DFT results

Crystal  Symmetry  Case  Functional  Remark  Calculated E_gap [eV]  lab value
ZrTaC2  R-3m  +2.4% uniaxial strain along [0001], other dimensions held  rev-vdW-DF2  -  0.0  -
monoclinic Hf1 O6 Si2  C2  -  DFT-HSE06  -  6.7  -
tetragonal As3 Hg4 Rb1  P4/mmm  -  DFT-PBEsol  -  0.0  -
Ga2Al2Sb3As  Fmm2  -  HSE06@PBE  -  0.9  -
Zn3InAlO6  R3m  +1% uniaxial strain along [0001]  HSE06+D3(BJ)  -  3.0  -
rhombohedral As2 Cu1 Li2 Tl1  R3m  P = 10 GPa  vdW-DF-cx  -  0.0  -
SrTiO3  R3m  +1.5% biaxial strain in the (11-20) plane  GLLB-SC  doubtful: the cells may differ in a second way, such as a distortion that only some of them made, so their differences needn't come from the stated change  4.2  unstrained SrTiO3 (Pm-3m): band gap = 3.2 eV (bulk)
WMoCo3Ru3  P-6m2  -  LAK  -  0.0  -